DFT results

1. B5In2N7 (Cm), substitutional cadmium on the indium site (CdIn) (site 2 of 2), 25% Cd: LAK (remark: doubtful: the cells may differ in a second way, such as a distortion that only some of them made, so their differences needn't come from the stated change) computed width of the largest electronic gap close to EF 1.325 eV
2. Ag6SnZn6 (C2/m), neutral vacant silver site (VAg) (site 1 of 3), 26-atom cell, from the pure elements: r2SCAN E_f 0.61 eV
3. Nb2W2S3Se5 (Pm), As substituting for Se (site 1 of 5), 1 in 10: rVV10 density of states N(E) averaged over approximately EF ± 0.4 eV 0.510 states/eV per atom
4. CsCNSe (Pnma), (100) surface, 8.1 Å film: PBEsol specific surface energy 0.12 J m-2